Computed values

ZnTiO$_3$ (0001) on Li$_2$O (111) by r²SCAN+rVV10 -> work of separation (WoS) 1.30 J m-2, smallest cross-interface atomic separation 1.92 Å, interface dipole 1.50 eV
P-4m2 CdZnTe2(100) [zincblende (110)] on P-4m2 AlInP2(112) [zincblende (110)] by r²SCAN+rVV10 -> work of separation (WoS) 0.59 J m-2, smallest cross-interface atomic separation 2.36 Å, interface dipole 0.01 eV